At the r²SCAN on HSE06 geometries level, the zirconium interstitial (Zr_i) in Si (charge +1, spin 3/2, about Td symmetry, nucleus: Si with 4 Si at 2.35 to 2.36 Å, 8.06 Å from the atom with the most spin, mean of 24 alike) shows a ∫(ρ↑ − ρ↓) dV over the atom's Voronoi cell of 0.005 electrons.

According to DFT-HSE06, carbon on the silicon site paired with the nitrogen vacancy (C_Si–V_N) in β-Si3N4 (charge -2, spin 1/2, on the N site with 3 Si at a mean 1.74 Å, about C1 symmetry, nucleus: Si with 4 N at 1.73 to 1.76 Å, 2.9 Å from the atom with the most spin) has a ∫(ρ↑ − ρ↓) dV over the atom's Voronoi cell of 0.016 electrons, a site-projected net spin of s character (PAW sphere) of 0.002 electrons, a local p-channel spin population (PAW-sphere projection) of 0.005 electrons and a d-orbital spin population in the atom's PAW sphere of 0.003 electrons.